r2SCAN, from the Fermi surface run on SnNb5Se8 in C2/m, #12 finished: mean intraband plasma frequency = 1.76 eV
r2SCAN+rVV10, from the Fermi surface run on NaPb4S5 in Immm, #71 finished: mean intraband plasma frequency = 2.47 eV
r2SCAN, from the Fermi surface run on LaRu2Al10 in Cmcm, #63 finished: mean intraband plasma frequency = 2.21 eV
r2SCAN, from the Fermi surface run on Hf4TaN4 in I4/m, #87 finished: mean intraband plasma frequency = 3.71 eV
r2SCAN+rVV10, from the Fermi surface run on LiSn4S8 in R-3m, #166 finished: mean intraband plasma frequency = 2.26 eV
r2SCAN, from the Fermi surface run on Y2Al3 in Fdd2, #43 finished: mean intraband plasma frequency = 2.67 eV
r2SCAN, from the Fermi surface run on Zr4Pd2N in Fd-3m, #227 finished: mean intraband plasma frequency = 2.04 eV
r2SCAN, from the Fermi surface run on SrMg2Pd in Cmcm, #63 finished: mean intraband plasma frequency = 4.41 eV
r2SCAN+rVV10, from the Fermi surface run on titanium monosulfide in P6_3/mmc, #194 finished: mean intraband plasma frequency = 3.29 eV
r2SCAN, from the Fermi surface run on Ni2Se in Cmcm finished: mean intraband plasma frequency = 3.33 eV
r2SCAN, from the Fermi surface run on Zr4TcZn3 in Im-3m, #229 finished: mean intraband plasma frequency = 3.27 eV
r2SCAN, from the Fermi surface run on MgHf3N4 in I4/mmm, #139 finished: mean intraband plasma frequency = 6.10 eV
r2SCAN, from the Fermi surface run on WSi in Cmcm finished: mean intraband plasma frequency = 3.91 eV
r2SCAN, from the Fermi surface run on Sr4In3Ge in Pmm2, #25 finished: mean intraband plasma frequency = 1.39 eV
r2SCAN, from the Fermi surface run on YCu4Zn2 in I4/mmm, #139 finished: mean intraband plasma frequency = 5.53 eV
r2SCAN, from the Fermi surface run on Li2CuSn in Fm-3m, #225 finished: mean intraband plasma frequency = 7.51 eV
r2SCAN, from the Fermi surface run on LiSrGe2 in Pnma, #62 finished: mean intraband plasma frequency = 3.15 eV
r2SCAN, from the Fermi surface run on α-calcium digermanide finished: mean intraband plasma frequency = 1.49 eV
r2SCAN, from the Fermi surface run on LiAg2Al in Fm-3m, #225 finished: mean intraband plasma frequency = 8.57 eV
r2SCAN, from the Fermi surface run on MoCr3 in Cmcm, #63 finished: mean intraband plasma frequency = 3.96 eV
r2SCAN, from the Fermi surface run on HfAu3 in Pmmn, #59 finished: mean intraband plasma frequency = 4.72 eV
r2SCAN, from the Fermi surface run on NaSr2Au4 in R-3m finished: mean intraband plasma frequency = 3.99 eV
r2SCAN, from the Fermi surface run on BaPdSn in Pnma, #62 finished: mean intraband plasma frequency = 2.44 eV
r2SCAN, from the Fermi surface run on CaNiSn in P2_1/c, #14 finished: mean intraband plasma frequency = 2.52 eV
r2SCAN, from the Fermi surface run on Li6MgAl2 in R-3m finished: mean intraband plasma frequency = 4.67 eV
r2SCAN, from the Fermi surface run on ScPd in Pm-3m finished: mean intraband plasma frequency = 6.82 eV
r2SCAN, from the Fermi surface run on Sr2AgAl3 in Cm, #8 finished: mean intraband plasma frequency = 3.48 eV
r2SCAN, from the Fermi surface run on C49 zirconium disilicide finished: mean intraband plasma frequency = 3.73 eV
r2SCAN, from the Fermi surface run on NbPt2 in Immm finished: mean intraband plasma frequency = 6.33 eV
r2SCAN, from the Fermi surface run on SnTa2Se4 in Imm2, #44 finished: mean intraband plasma frequency = 2.13 eV
r2SCAN, from the Fermi surface run on Au3Al in Pmmn, #59 finished: mean intraband plasma frequency = 7.53 eV
r2SCAN, from the Fermi surface run on NbWNi6 in P4/mmm, #123 finished: mean intraband plasma frequency = 4.13 eV